Calculated properties

Within PBEsol on HSE06 geometries, a Nb substitutional on Si (Nb_Si) in zinc-blende SiGe (space group F4̄3m) (an ordered alloy, charge -1, spin 1, about Td symmetry, nucleus: Nb with 4 Ge at 2.53 Å, part of the defect and with the most spin) (remark: transition-metal guests' couplings missed their lab check; the orbital term is left out, and may be large) is found to have an anisotropic hyperfine constant b of ⁹³Nb (A∥ = a + 2b) of 0.00 MHz.